hexagonal Ca2MgNi3N3 (space group P-62m) was studied in r2SCAN, quasi-harmonic to first order, where its mean linear thermal expansion at 300 K by r2SCAN equals 6.0 10⁻⁶/K, its mean linear thermal expansion from 300 to 1000 K by r2SCAN equals 7.3 10⁻⁶/K, its mean Grüneisen parameter at 300 K by r2SCAN equals 0.70 and its thermal pressure coefficient at 300 K by r2SCAN equals 1.43 MPa/K.
trigonal Li2SiF6 (space group P321) was studied in r2SCAN, quasi-harmonic to first order, where its mean linear thermal expansion at 300 K by r2SCAN equals 32.5 10⁻⁶/K, its mean Grüneisen parameter at 300 K by r2SCAN equals 1.45 and its thermal pressure coefficient at 300 K by r2SCAN equals 4.60 MPa/K.
Within r2SCAN+D4, quasi-harmonic to first order, WC-type ZrTe is found to have a mean linear thermal expansion at 300 K by r2SCAN of 8.6 10⁻⁶/K, a mean linear thermal expansion from 300 to 1000 K by r2SCAN of 9.0 10⁻⁶/K and a mean Grüneisen parameter at 300 K by r2SCAN of 1.53.
Within r2SCAN, quasi-harmonic to first order, SrHF (space group P-62m) is found to have a mean linear thermal expansion at 300 K by r2SCAN of 24.8 10⁻⁶/K and a mean Grüneisen parameter at 300 K by r2SCAN of 2.01.
Measurements on TiB2 (P6/mmm) find a linear thermal expansion coefficient of 8 10⁻⁶/K. AlB2-type TiB2 (space group P6/mmm) was studied in r2SCAN, quasi-harmonic to first order, where its mean linear thermal expansion at 300 K by r2SCAN equals 5.0 10⁻⁶/K, its mean linear thermal expansion from 300 to 1000 K by r2SCAN equals 7.1 10⁻⁶/K and its mean Grüneisen parameter at 300 K by r2SCAN equals 1.32.
In experiments on K2Mg2(SO4)3 (P213), the linear thermal expansion coefficient is 13 10⁻⁶/K (langbeinite, 298 K). langbeinite K2Mg2(SO4)3 was studied in r2SCAN, quasi-harmonic to first order, where its mean linear thermal expansion at 300 K by r2SCAN equals 13.2 10⁻⁶/K, its mean linear thermal expansion from 300 to 1000 K by r2SCAN equals 14.8 10⁻⁶/K, its mean Grüneisen parameter at 300 K by r2SCAN equals 1.07 and its thermal pressure coefficient at 300 K by r2SCAN equals 2.28 MPa/K.
B3 BeS was studied in r2SCAN, quasi-harmonic to first order, where its mean linear thermal expansion at 300 K by r2SCAN equals 6.6 10⁻⁶/K, its mean linear thermal expansion from 300 to 1000 K by r2SCAN equals 8.9 10⁻⁶/K, its mean Grüneisen parameter at 300 K by r2SCAN equals 0.91 and its thermal pressure coefficient at 300 K by r2SCAN equals 1.88 MPa/K.
cubic Na12BeTe3F8 (space group I-43m) was studied in r2SCAN, quasi-harmonic to first order, where its mean linear thermal expansion at 300 K by r2SCAN equals 30.9 10⁻⁶/K, its mean Grüneisen parameter at 300 K by r2SCAN equals 1.52 and its thermal pressure coefficient at 300 K by r2SCAN equals 3.23 MPa/K.
2H-CuInO2 (space group P63/mmc) was studied in r2SCAN, quasi-harmonic to first order, where its mean linear thermal expansion at 300 K by r2SCAN equals 4.2 10⁻⁶/K, its mean linear thermal expansion from 300 to 1000 K by r2SCAN equals 5.5 10⁻⁶/K, its mean Grüneisen parameter at 300 K by r2SCAN equals 0.68, its thermal expansion along a at 300 K by r2SCAN equals 5.1 10⁻⁶/K, its thermal expansion along b at 300 K by r2SCAN equals 5.1 10⁻⁶/K and its thermal expansion along c at 300 K by r2SCAN equals 2.4 10⁻⁶/K.
hexagonal TmRh3B2 (space group P6/mmm) was studied in r2SCAN, quasi-harmonic to first order, where its mean linear thermal expansion at 300 K by r2SCAN equals 10.1 10⁻⁶/K, its mean linear thermal expansion from 300 to 1000 K by r2SCAN equals 11.1 10⁻⁶/K, its mean Grüneisen parameter at 300 K by r2SCAN equals 2.42 and its thermal pressure coefficient at 300 K by r2SCAN equals 6.79 MPa/K.
Within r2SCAN, quasi-harmonic to first order, Na2Pd3In (space group R-3m) is found to have a mean linear thermal expansion at 300 K by r2SCAN of 15.8 10⁻⁶/K, a mean linear thermal expansion from 300 to 1000 K by r2SCAN of 16.3 10⁻⁶/K, a mean Grüneisen parameter at 300 K by r2SCAN of 1.71 and a thermal pressure coefficient at 300 K by r2SCAN of 3.59 MPa/K.
TmNi2Sn (space group Fm-3m) was studied in r2SCAN, quasi-harmonic to first order, where its mean linear thermal expansion at 300 K by r2SCAN equals 16.8 10⁻⁶/K, its mean linear thermal expansion from 300 to 1000 K by r2SCAN equals 17.2 10⁻⁶/K, its mean Grüneisen parameter at 300 K by r2SCAN equals 2.53 and its thermal pressure coefficient at 300 K by r2SCAN equals 6.41 MPa/K.
Within r2SCAN, quasi-harmonic to first order, tetragonal LaRu2P2 (space group I4/mmm) is found to have a mean linear thermal expansion at 300 K by r2SCAN of 8.1 10⁻⁶/K, a mean linear thermal expansion from 300 to 1000 K by r2SCAN of 8.7 10⁻⁶/K and a mean Grüneisen parameter at 300 K by r2SCAN of 1.29.
Within r2SCAN, quasi-harmonic to first order, triclinic Li5NdB16O28 (space group P1) is found to have a mean linear thermal expansion at 300 K by r2SCAN of 7.6 10⁻⁶/K, a mean linear thermal expansion from 300 to 1000 K by r2SCAN of 9.7 10⁻⁶/K, a mean Grüneisen parameter at 300 K by r2SCAN of 0.52 and a thermal pressure coefficient at 300 K by r2SCAN of 1.17 MPa/K.
Experiment gives Ti2O3 (R-3c) a linear thermal expansion coefficient of -5.8 10⁻⁶/K (along a, 283 to 333 K) and a Grüneisen parameter of 1.13. Within r2SCAN+rVV10, quasi-harmonic to first order, corundum-type Ti2O3 (space group R-3c) is found to have a mean linear thermal expansion at 300 K by r2SCAN of 5.8 10⁻⁶/K, a mean linear thermal expansion from 300 to 1000 K by r2SCAN of 7.3 10⁻⁶/K and a mean Grüneisen parameter at 300 K by r2SCAN of 1.29.
Within r2SCAN, quasi-harmonic to first order, rhombohedral Y2S3 (space group R-3c) is found to have a mean linear thermal expansion at 300 K by r2SCAN of 6.5 10⁻⁶/K, a mean linear thermal expansion from 300 to 1000 K by r2SCAN of 7.0 10⁻⁶/K and a mean Grüneisen parameter at 300 K by r2SCAN of 0.96.
cubic ZrGe (space group Fm-3m) was studied in r2SCAN+rVV10, quasi-harmonic to first order, where its mean linear thermal expansion at 300 K by r2SCAN equals 7.5 10⁻⁶/K, its mean linear thermal expansion from 300 to 1000 K by r2SCAN equals 7.9 10⁻⁶/K and its mean Grüneisen parameter at 300 K by r2SCAN equals 1.37.
Measurements on Li2B4O7 (I41cd) find a linear thermal expansion coefficient of 11 10⁻⁶/K (single crystal, along a, 293 to 308 K). tetragonal Li2B4O7 (space group I4_1cd) was studied in r2SCAN, quasi-harmonic to first order, where its mean linear thermal expansion at 300 K by r2SCAN equals -1.4 10⁻⁶/K, its mean linear thermal expansion from 300 to 1000 K by r2SCAN equals 0.2 10⁻⁶/K, its mean Grüneisen parameter at 300 K by r2SCAN equals -0.070 and its thermal pressure coefficient at 300 K by r2SCAN equals -0.16 MPa/K.
Within r2SCAN, quasi-harmonic to first order, sulvanite-type Cu3TaS4 (space group P-43m) is found to have a mean linear thermal expansion at 300 K by r2SCAN of 14.4 10⁻⁶/K, a mean linear thermal expansion from 300 to 1000 K by r2SCAN of 15.1 10⁻⁶/K, a mean Grüneisen parameter at 300 K by r2SCAN of 0.99 and a thermal pressure coefficient at 300 K by r2SCAN of 1.79 MPa/K.
calcite-type AlBO3 was studied in r2SCAN, quasi-harmonic to first order, where its mean linear thermal expansion at 300 K by r2SCAN equals 5.3 10⁻⁶/K, its mean linear thermal expansion from 300 to 1000 K by r2SCAN equals 7.2 10⁻⁶/K, its mean Grüneisen parameter at 300 K by r2SCAN equals 1.17 and its thermal pressure coefficient at 300 K by r2SCAN equals 3.40 MPa/K.
Within r2SCAN, quasi-harmonic to first order, cubic LiRh2P (space group Fm-3m) is found to have a mean linear thermal expansion at 300 K by r2SCAN of 13.5 10⁻⁶/K, a mean linear thermal expansion from 300 to 1000 K by r2SCAN of 14.7 10⁻⁶/K, a mean Grüneisen parameter at 300 K by r2SCAN of 2.62 and a thermal pressure coefficient at 300 K by r2SCAN of 8.12 MPa/K.
As measured, BP (zincblende, F-43m) has a linear thermal expansion coefficient of 3.65 10⁻⁶/K. wurtzite BP was studied in r2SCAN, quasi-harmonic to first order, where its mean linear thermal expansion at 300 K by r2SCAN equals 3.1 10⁻⁶/K, its mean linear thermal expansion from 300 to 1000 K by r2SCAN equals 5.0 10⁻⁶/K and its mean Grüneisen parameter at 300 K by r2SCAN equals 0.73.
Within r2SCAN, quasi-harmonic to first order, inverse perovskite Sc3AlN is found to have a mean linear thermal expansion at 300 K by r2SCAN of 7.9 10⁻⁶/K, a mean linear thermal expansion from 300 to 1000 K by r2SCAN of 9.1 10⁻⁶/K, a mean Grüneisen parameter at 300 K by r2SCAN of 1.29 and a thermal pressure coefficient at 300 K by r2SCAN of 2.69 MPa/K.
Within r2SCAN, quasi-harmonic to first order, cubic Tl2Ba2O3 (space group I2_13) is found to have a mean linear thermal expansion at 300 K by r2SCAN of 22.2 10⁻⁶/K, a mean Grüneisen parameter at 300 K by r2SCAN of 1.84 and a thermal pressure coefficient at 300 K by r2SCAN of 3.35 MPa/K.